Task: estimate the r2SCAN result for Cl at the Σ13 (431) symmetric tilt grain boundary about [-111] in bcc Mo (one solute atom per 1.01 nm²) (remark: this method missed its lab check).
Answer: ΔE_seg for the most stable segregation site, bulk Mo substitutional reference (negative = attractive) -1.75 eV